Simulation summary

monoclinic ZrO2 (space group #14), complex of an interstitial H atom and an interstitial H atom, charge -1, spin 1/2, about C1 symmetry, nucleus: Zr with 7 O at 2.11 to 2.29 Å and 1 H at 2.40 Å, with the most spin by r2SCAN on HSE06 geometries (remark: hardly checked against measurements for such a metal; this charge is never the stable one; the orbital term is left out, and may be large; the isotropic part lacks core polarization; in a test radical the isotropic part was over 25% off the all-electron value) → b(⁹¹Zr) (axial hf coupling, A∥ = a + 2b) -8.19 MHz